{"compound": "ScPt", "system": "(110)-cut slab, ~14 Å thick, outermost Pt replaced by Ni", "method": "HSE06 hybrid DFT", "workfunction [eV]": 3.5}
{"compound": "Sn₂Ge₃", "space_group": "C2/m", "system": "neutral Ge-site vacancy (V(Ge)) (site 1 of 3), supercell of 30 atoms", "method": "HSE06 hybrid DFT", "density of states within about 0.4 eV of the Fermi energy [states/eV per atom]": 0.203}
{"compound": "LiNbO3-type ZnSnO3", "space_group": "R3c", "system": "Cd substituting for Sn, 1 in 8", "method": "PBE0", "calculated largest E_g near the Fermi energy [eV]": 1.871, "calculated gap between the highest occupied and lowest unoccupied levels [eV]": 1.792, "net spin magnetisation per cell [Bohr magnetons]": 2, "highest spin moment of any atom [Bohr magnetons]": 0.390, "observed": "undoped ZnSnO3 (R3c): band gap = 3.4 eV"}
{"compound": "Ga₄Se₃S", "space_group": "Pmc2₁", "method": "HSE06+D3(BJ)", "calculated largest E_g near the Fermi energy [eV]": 1.957, "calculated gap between the highest occupied and lowest unoccupied levels [eV]": 1.957}
{"compound": "Ga₅AlN₂As₄", "space_group": "Cm", "system": "S on the N site (S(N)) (site 1 of 2), substituted fraction x = 1/6", "method": "DFT (PBEsol)", "remark": "doubtful: it relaxed to a cell whose proportions differ from the given one's by over 8%", "density of states within about 0.4 eV of the Fermi energy [states/eV per atom]": 0.113}
{"compound": "NbNiSi", "space_group": "P4/nmm", "system": "(100) surface, 8.8 Å film", "method": "DFT-LDA", "remark": "doubtful: it includes the strain energy of another functional's geometry", "γ_surf [J m⁻²]": 3.1}
{"compound": "Hf₂FeSi₂", "space_group": "C2/m", "method": "r2SCAN meta-GGA", "a [angstrom]": 9.716, "length of lattice vector b [angstrom]": 3.879, "lattice parameter c [angstrom]": 9.332}
{"compound": "MgZn2WO6", "space_group": "R3", "system": "Al substituting for Zn (3-fold site), 1 in 8", "method": "optB86b-vdW", "calculated largest E_g near the Fermi energy [eV]": 2.602, "calculated gap between the highest occupied and lowest unoccupied levels [eV]": 0.000}
{"compound": "skutterudite SrRu₄Sb₁₂", "system": "In on the Sb site (In(Sb)), substituted fraction x = 1/24", "method": "r2SCAN+SOC", "remark": "doubtful: it includes the strain energy of another functional's geometry", "substitution energy E_sub [eV]": 0.9}
{"compound": "WVS3Se", "space_group": "P3m1", "system": "neutral Se interstitial, 36-atom cell, from the pure elements", "method": "r2SCAN+D3(BJ)", "defect formation enthalpy ΔH_f [eV]": 1.9}
{"compound": "WSSe", "space_group": "Pnnm", "system": "neutral Se-on-W antisite defect (Se(W)), 24-atom cell, μ_i = μ_i(pure element)", "method": "r2SCAN+rVV10", "remark": "doubtful: it includes the strain energy of another functional's geometry", "defect formation enthalpy ΔH_f [eV]": 5.9}
{"compound": "γ-TiAl", "method": "r2SCAN meta-GGA", "a [angstrom]": 2.815, "lattice parameter c [angstrom]": 4.054, "observed": "TiAl (tetragonal P4/mmm): a = 2.826, c = 4.074 Å (phase in multiphase Dy-doped Ti-Al alloy, XRD Rietveld refinement)"}
{"compound": "Rb₂UO₄(100) slab", "space_group": "I4/mmm", "system": "slab thickness = 8.7 Å", "method": "TASK", "ionization potential [eV]": 3.3}
{"compound": "TiClI₂", "space_group": "Cmcm", "system": "neutral Ti-site vacancy (V(Ti)), 32-atom cell, μ_i = μ_i(pure element)", "method": "rVV10", "remark": "doubtful", "defect formation enthalpy ΔH_f [eV]": 1.9}
{"compound": "delafossite CuAlO₂", "space_group": "R3̄m", "system": "As on the Al site (As(Al)), substituted fraction x = 1/7", "method": "r2SCAN-L", "remark": "doubtful: it includes the strain energy of another functional's geometry", "substitution energy E_sub [eV]": 7.2}
{"compound": "NiCuF₆(112̄0) slab", "space_group": "R3̄", "system": "slab thickness = 4.9 Å", "method": "HSEsol", "remark": "doubtful: this k-mesh is coarse for a metal", "electron affinity (EA) [eV]": 8.3}
{"compound": "Li3Ba2NbN4", "space_group": "C2/c", "method": "DFT (PBEsol)", "remark": "doubtful", "conduction-band effective mass [m_0]": 1.05}
{"compound": "NaBaSrO₆At", "space_group": "F4̄3m", "method": "PET-MAD-S 1.6+D3(BJ) (machine-learned potential)", "volume per atom [Å³/atom]": 15}
{"compound": "Hg₆ZnCdTe₈", "space_group": "P1", "method": "DFT-LDA", "ΔE_mix vs. Pc Hg₃ZnTe₄ and Pc Hg₃CdTe₄ [meV per atom]": 0.315}
{"compound": "Ge₃SeTe₂(112̄0) slab", "space_group": "P3m1", "system": "slab thickness = 8.2 Å", "method": "DFT-LDA", "electron affinity (EA) [eV]": 4.3}
{"compound": "ZrIn₃(100) slab", "space_group": "I4/mmm", "system": "slab thickness = 10.6 Å", "method": "HSE06 hybrid DFT", "density of states within about 0.2 eV of the Fermi energy [states/eV per atom]": 0.592}
{"compound": "Mg2Cd2HgS5", "space_group": "Cm", "system": "(010) surface, 8.2 Å film", "method": "PBEsol+D3(BJ)", "electron affinity (EA) [eV]": 4.2}
{"compound": "Ga₅AlN₃Sb₃", "space_group": "Cm", "system": "neutral O interstitial (Oᵢ), 36-atom cell, μ_i = μ_i(pure element)", "method": "DFT (PBEsol)", "defect formation enthalpy ΔH_f [eV]": -2.7}
{"compound": "HfZrTiSnS8", "space_group": "P2/m", "method": "rev-vdW-DF2", "volume per atom [Å³/atom]": 22}
{"compound": "Fe₅Pt₂Pd₂Ni(110) slab", "space_group": "P4mm", "system": "slab thickness = 5.6 Å", "method": "HSE12", "workfunction [eV]": 4.5}
{"compound": "Pt₉CuSn₂", "space_group": "P4/mmm", "system": "Ag on the Pt site (Ag(Pt)) (site 4 of 4), substituted fraction x = 1/18", "method": "r2SCAN+SOC", "density of states within about 0.4 eV of the Fermi energy [states/eV per atom]": 0.644}
{"compound": "Zr₄Pt₂Pd₂AlGa₃", "space_group": "Imm2", "method": "DFT (PBEsol)", "calculated E_gap [eV]": 0.0}
{"compound": "Ta₃NbP₄", "space_group": "Imm2", "system": "neutral Nb-site vacancy (V(Nb)), supercell of 32 atoms", "method": "HSE06 hybrid DFT", "density of states within about 0.4 eV of the Fermi energy [states/eV per atom]": 0.255}
{"compound": "SrZn₂AlSi(100) slab", "space_group": "I4mm", "system": "slab thickness = 6.4 Å", "method": "r2SCAN+D3(BJ)", "γ_surf [J m⁻²]": 1.2}
{"compound": "TiIrAl₂(100) slab", "space_group": "I4̄m2", "system": "slab thickness = 11.7 Å", "method": "DFT (PBEsol)", "density of states within about 0.2 eV of the Fermi energy [states/eV per atom]": 0.511}
{"compound": "MnFe3Co2", "space_group": "Cmmm", "system": "(100) surface, 7.9 Å film", "method": "r2SCAN meta-GGA", "workfunction [eV]": 4.6}
{"compound": "La2FeCoCGe2", "space_group": "Cm", "system": "(010) surface, 10.1 Å film", "method": "DFT (PBEsol)", "γ_surf [J m⁻²]": 1.8}